{"compound": "Cd3ZnSeS3", "space_group": "Pmm2", "system": "P substituting for S (next to 3 Cd and 1 Zn), 1 in 12", "method": "PBE", "length of lattice vector a [Å]": 4.151, "b [Å]": 8.283, "cell parameter along the c axis [Å]": 5.896, "average distance from the dopant site to its 4 nearest neighbors [Å]": 2.471, "lattice volume change on a per-atom basis [%]": 0.035}
{"compound": "TiFeB2", "space_group": "Pmn21", "method": "SevenNet-l3i5 (machine-learned potential)", "remark": "not the ground state", "volume [Å³/atom]": 9.3}
{"compound": "ordered Hf₀.₅Ti₀.₅N", "space_group": "P4/mmm, No. 123", "method": "PBE", "average DOS within approximately ±0.2 eV of the Fermi level [states/eV per atom]": 0.396, "mean Fermi velocity ⟨vF⟩ [10⁵ m/s]": 7.545}
{"compound": "C11b Cr₂Al", "space_group": "I4/mmm, No. 139", "system": "point defect Si(Al), 11.1% Si", "method": "PBEsol", "length of lattice vector a [Å]": 2.922, "cell parameter along the c axis [Å]": 8.512, "average distance from the dopant site to its 14 nearest neighbors [Å]": 2.681, "lattice volume change on a per-atom basis [%]": -1.087}
{"compound": "Sc2InN3", "space_group": "P-3m1", "system": "neutral Sc vacancy (site 1 of 2), 36-atom cell, from the pure elements", "method": "PBE", "defect formation enthalpy ΔHf [eV]": 8.80}
{"compound": "ordered Cd₀.₇₅Hg₀.₂₅Se₀.₂₅Te₀.₇₅", "space_group": "R3m, No. 160", "system": "(11-20) surface plane, 9.1 Å film", "method": "PBE", "remark": "doubtful: it includes the strain energy of another functional's geometry", "E_surf [J m⁻²]": 0.21}
{"compound": "GaAlNAs", "space_group": "P3m1, No. 156", "method": "PBEsol", "remark": "doubtful: it includes the strain energy of another functional's geometry", "formation energy from the elements [eV per atom]": -0.25}
{"compound": "ordered CdS₀.₅Se₀.₅", "space_group": "R-3m, No. 166", "method": "vdW-DF2", "average DOS within approximately ±0.4 eV of the Fermi level [states/eV per atom]": 0.124}